[r²SCAN+rVV10//rev-vdW-DF2] bond scission N₂O* → NO* + N* on Mo(110) bearing 1.1 coadsorbed toluene per nm², 1.75 nm² cell (remark: the same calculation in rev-vdW-DF2 missed its lab check on clean surfaces' barriers; the top lies below the separated reactants or products): Ea of the reverse step, with the products adsorbed apart as the reference = 2.80 eV, transition-state energy relative to the gas-phase reactant = -2.64 eV
[optB88-vdW//rev-vdW-DF2] the reaction HCOOH* → CHOH* + O* on Ru(0001) precovered with 4.9 C2H5 per nm², 1.02 nm² cell (remark: the same calculation in rev-vdW-DF2 missed its lab check on clean surfaces' barriers; the layer rearranges into a higher form than its reference, and a lower one may exist; an adsorbed state may be short-lived; the layer has a lower arrangement that the search missed; the barrier may be too high, as the path starts above the reactants' lowest state; the search may have missed a lower arrangement of the layer): Ea of the reverse step, with the products adsorbed apart as the reference = 1.52 eV